First-principles data

C14H16CdN10O8 (P-1) by r²SCAN+rVV10 → N 2p electron count per atom (filled states) 3.4, centroid of the occupied N 2p PDOS (E_VBM = 0) -3.88 eV, H 1s electron count per atom (filled states) 0.5, centroid of the occupied H 1s PDOS (E_VBM = 0) -6.26 eV
Sc2Mg2IrIn6 (P4/mmm) by r2SCAN meta-GGA → In 5p electron count per atom (filled states) 2.4, centre of gravity of the occupied In 5p states with respect to the Fermi energy -3.07 eV
Nb2V4Co3C3 (C2/c) by r2SCAN meta-GGA → C 2p electron count per atom (filled states) 3.3, centre of gravity of the occupied C 2p states with respect to the Fermi energy -4.63 eV
CeAgNSe (P4/nmm) by r2SCAN meta-GGA → Ag 4d electron count per atom (filled states) 9.8, centroid of the occupied Ag 4d PDOS (E_VBM = 0) -4.14 eV, Ce 5d electron count per atom (filled states) 1.8, centroid of the occupied Ce 5d PDOS (E_VBM = 0) -2.95 eV, Ce 4f electron count per atom (filled states) 1.0, centroid of the occupied Ce 4f PDOS (E_VBM = 0) -1.45 eV
Sc3Au2Zn2 (Cmmm) by r2SCAN meta-GGA → Sc 3d electron count per atom (filled states) 2.0, centre of gravity of the occupied Sc 3d states with respect to the Fermi energy -1.96 eV, Au 5d electron count per atom (filled states) 9.6, centre of gravity of the occupied Au 5d states with respect to the Fermi energy -5.04 eV, Zn 3d electron count per atom (filled states) 9.9, centre of gravity of the occupied Zn 3d states with respect to the Fermi energy -7.59 eV
RbCo2Se3 (Cmcm) by r2SCAN meta-GGA → Rb 4p electron count per atom (filled states) 6.0, centre of gravity of the occupied Rb 4p states with respect to the Fermi energy -11.33 eV, Co 3d electron count per atom (filled states) 7.5, centre of gravity of the occupied Co 3d states with respect to the Fermi energy -3.12 eV, Se 4p electron count per atom (filled states) 4.7, centre of gravity of the occupied Se 4p states with respect to the Fermi energy -3.18 eV
Ni9GaAl2 (P4/mmm) by r2SCAN meta-GGA → Ni 3d electron count per atom (filled states) 8.8, centre of gravity of the occupied Ni 3d states with respect to the Fermi energy -2.04 eV, Ga 4s electron count per atom (filled states) 1.3, centre of gravity of the occupied Ga 4s states with respect to the Fermi energy -7.40 eV, Ga 4p electron count per atom (filled states) 2.5, centre of gravity of the occupied Ga 4p states with respect to the Fermi energy -4.39 eV
LaPd4As2 (Cmmm) by r2SCAN meta-GGA → La 5d electron count per atom (filled states) 1.9, centre of gravity of the occupied La 5d states with respect to the Fermi energy -2.99 eV, La 4f electron count per atom (filled states) 0.2, centre of gravity of the occupied La 4f states with respect to the Fermi energy -2.34 eV, Pd 4d electron count per atom (filled states) 9.3, centre of gravity of the occupied Pd 4d states with respect to the Fermi energy -3.00 eV
InS (R3m) by r2SCAN meta-GGA → In 5s electron count per atom (filled states) 1.3, centroid of the occupied In 5s PDOS (E_VBM = 0) -4.20 eV, In 5p electron count per atom (filled states) 1.3, S 3p electron count per atom (filled states) 4.6, centroid of the occupied S 3p PDOS (E_VBM = 0) -2.94 eV
Pb3OSeS (P2_1/m) by r²SCAN+rVV10 → Pb 6s electron count per atom (filled states) 1.8, centroid of the occupied Pb 6s PDOS (E_VBM = 0) -7.12 eV, Pb 6p electron count per atom (filled states) 1.3, centroid of the occupied Pb 6p PDOS (E_VBM = 0) -3.05 eV, O 2p electron count per atom (filled states) 4.9, centroid of the occupied O 2p PDOS (E_VBM = 0) -3.30 eV
BiTeBr (P6_3mc) by r²SCAN+rVV10 → Bi 6s electron count per atom (filled states) 2.0, centroid of the occupied Bi 6s PDOS (E_VBM = 0) -10.33 eV, Bi 6p electron count per atom (filled states) 2.4, Te 5s electron count per atom (filled states) 1.9, centroid of the occupied Te 5s PDOS (E_VBM = 0) -10.32 eV, Te 5p electron count per atom (filled states) 4.2
AsO2 (Pnma) by r²SCAN+rVV10 → As 4s electron count per atom (filled states) 1.0, centroid of the occupied As 4s PDOS (E_VBM = 0) -7.15 eV, As 4p electron count per atom (filled states) 1.4, centroid of the occupied As 4p PDOS (E_VBM = 0) -4.24 eV, O 2p electron count per atom (filled states) 4.9, centroid of the occupied O 2p PDOS (E_VBM = 0) -2.66 eV
RbK2Pb2F7 (C2/m) by r2SCAN meta-GGA → Rb 4p electron count per atom (filled states) 6.0, centroid of the occupied Rb 4p PDOS (E_VBM = 0) -9.58 eV, K 3p electron count per atom (filled states) 6.0, centroid of the occupied K 3p PDOS (E_VBM = 0) -12.23 eV, Pb 6s electron count per atom (filled states) 1.8, centroid of the occupied Pb 6s PDOS (E_VBM = 0) -4.97 eV
MgRh2Ga4 (P4_2/mnm) by r2SCAN meta-GGA → Rh 4d electron count per atom (filled states) 8.5, centre of gravity of the occupied Rh 4d states with respect to the Fermi energy -2.89 eV, Ga 4s electron count per atom (filled states) 1.1, centre of gravity of the occupied Ga 4s states with respect to the Fermi energy -6.45 eV, Ga 4p electron count per atom (filled states) 2.1, centre of gravity of the occupied Ga 4p states with respect to the Fermi energy -3.92 eV
Na6Hg3F14 (P3) by r2SCAN meta-GGA → Hg 5d electron count per atom (filled states) 9.7, centroid of the occupied Hg 5d PDOS (E_VBM = 0) -4.21 eV, F 2p electron count per atom (filled states) 5.7, centroid of the occupied F 2p PDOS (E_VBM = 0) -1.70 eV
cubic Laves phase NbBe2 by r2SCAN meta-GGA → Nb 4d electron count per atom (filled states) 4.1, centre of gravity of the occupied Nb 4d states with respect to the Fermi energy -1.63 eV